Computed values

r²SCAN gives a neutral Ar interstitial in La2TaNbO8 in C2 (24-atom cell, from the pure elements) a formation energy of 4.52 eV.
DFT-LDA predicts that a neutral Ca vacancy in Ca2La3Sn3 in P63/mcm (32-atom cell, from the pure elements) (remark: doubtful: it includes the strain energy of another functional's geometry) has a formation energy of 1.85 eV.
DFT-LDA predicts that Nb substituting for Ti in TiCo4Au in F-43m (1 in 4) has a density of states within about 0.4 eV of the Fermi level of 1.366 states/eV per atom, a spin polarisation near the Fermi level of -56.37 %, a net spin moment of the cell of 16.42 μB and a largest spin moment on one atom of 1.219 μB.
GGA-PBEsol gives a (100)-oriented slab of Mn2Pt5Zn (about 8 Å thick ({110} on the underlying cubic axes), with Fe for the outermost Mn) a work function of 4.85 eV.
GGA-PBEsol gives NbPt3 in I4/mmm a density of states within about 0.4 eV of the Fermi level of 0.558 states/eV per atom.
HSE06@PBE gives the (0001) ordered Si0.5Ge0.5 surface in P-6m2 (6.4 Å film, hydrogen-capped) an ionization energy of 4.89 eV.
r²SCAN predicts that the (101) Nb2Cu surface in I4/mcm (7.6 Å film) has a mean distance to the nearest neighbour of 2.573 Å, a distance between the film's outermost nuclei of 6.031 Å and a shortest distance between two atoms of 2.432 Å.
GGA-PBEsol gives Sb substituting for Fe (next to 8 Fe) in triiron aluminide (Fe3Al) in Fm-3m (1 in 24) a lattice constant a of 5.690 Å, a mean distance from the doped site to its 8 nearest neighbours of 2.518 Å and a change in volume per atom of 1.694 %.
TM gives Ge substituting for Bi in BaSrBiSbO6 in R3 (1 in 4) a net spin moment of the cell of 1 μB and a largest spin moment on one atom of 0.312 μB.
GGA-PBEsol predicts that Ni10Au2In3Co in Pmmm has a Poisson's ratio (Hill average) of 0.329, a longitudinal speed of sound in a polycrystal of 4.949 km/s, a transverse speed of sound in a polycrystal of 2.496 km/s and an elastic Debye temperature of 355.1 K.
DFT-LDA predicts that the (11-20) surface of Al5As3Sb2 in R3m (8.3 Å film) has an electron affinity of 4.42 eV.
rev-vdW-DF2 predicts that the (100) YCuSb2 surface in P4/nmm (8.5 Å film) has a work function of 4.32 eV.
r²SCAN predicts that neutral Ba on the vanadium site (6-fold site) in Ba2V5O9 in P4/mmm (32-atom cell) has a density of states within about 0.4 eV of the Fermi level of 0.281 states/eV per atom.
GGA-PBEsol gives a neutral Cd vacancy (site 6 of 7) in Cd7SnS2Se6 in Cm (32-atom cell, from the pure elements) (remark: doubtful: it relaxed to a cell whose proportions differ from the given one's by over 8%) a formation energy of 1.36 eV.
r²SCAN predicts that the (11-20) LaAuAs surface in P3m1 (11.0 Å film) has a work function of 4.11 eV.
r²SCAN predicts that a neutral H interstitial in α-SnF2 in C2/c (48-atom cell) has a net spin moment of the cell of 1 μB and a largest spin moment on one atom of 0.165 μB.
rev-vdW-DF2 gives Ga substituting for Ge in TiCoGe in Pnma (1 in 8) a density of states within about 0.4 eV of the Fermi level of 0.757 states/eV per atom.
MACE-MPA-0 (machine-learned potential) gives the (11-20) Sc3C surface in R-3m (9.8 Å film) a surface energy of 1.39 J/m².
rev-vdW-DF2 predicts that ZrNbI6 in C2/m has a volume of 35.5 Å³ per atom.
HISS gives the (100) Cs2YbCl4 surface in I4/mmm (10.6 Å film) an ionization energy of 4.31 eV.
HSE06+D3 gives a two-dimensional structure of InAlS2Se in Cmc21 (2 layers) an ionization energy of 7.22 eV.
HLE17 predicts that SnGe4Si in Pm has a density of states within about 0.4 eV of the Fermi level of 0.041 states/eV per atom.
GGA-PBEsol predicts that Pb substituting for Mg (next to 3 Mg, 3 Sn and 8 Y) in Mg3Y4Sn in R-3m (1 in 12) has a substitution energy of -1.07 eV.
GGA-PBEsol gives Co substituting for Pt (site 4 of 4) in ScFe2Pt9 in P4/mmm (5.56% Co) (remark: not the ground state) a density of states within about 0.4 eV of the Fermi level of 0.873 states/eV per atom, a spin polarisation near the Fermi level of -21.06 %, a net spin moment of the cell of 19.32 μB and a largest spin moment on one atom of 3.329 μB.